Computed values

zinc-blende magnesium selenide by DFT-PBEsol => harmonic average of the effective mass of holes over crystal directions 0.492 mₑ, frequency of the highest optical mode at Γ in the computed cell 314.8 cm⁻¹
Al2Ga2PAs2Sb [P2] by DFT-r2SCAN => harmonic average of the effective mass of holes over crystal directions 0.187 mₑ, shear modulus (VRH average) 43.70 GPa, E_Hill 108.8 GPa, frequency of the highest optical mode at Γ in the computed cell 391.6 cm⁻¹, mixing enthalpy with respect to P-42m Ga4PAs2Sb and P-42m Al4PAs2Sb 3.627 meV/atom, VRH Poisson's ratio 0.244
magnesium metasilicate [C2/m, monoclinic] by DFT-PBEsol => harmonic average of the effective mass of holes over crystal directions 2.507 mₑ, shear modulus (VRH average) 84.72 GPa, E_Hill 210.6 GPa, VRH Poisson's ratio 0.243, longitudinal sound velocity vl (polycrystalline) 8.663 km/s; vs measured: MgSiO3 (bridgmanite, Pnma): shear modulus 184.2 GPa; MgSiO3 (orthorhombic): Poisson's ratio 0.216 (single crystal, 298 K, Hill average from single-crystal elastic constants, Brillouin scattering), longitudinal speed of sound 8.078 km/s (single crystal, 298 K, Hill average from single-crystal elastic constants, Brillouin scattering); MgSiO3 (phase not stated): Young's modulus 90 GPa (ceramic)
ScGa2AlO6 [R3, rhombohedral] by DFT-PBEsol (remark: doubtful) => harmonic average of the effective mass of holes over crystal directions 1.814 mₑ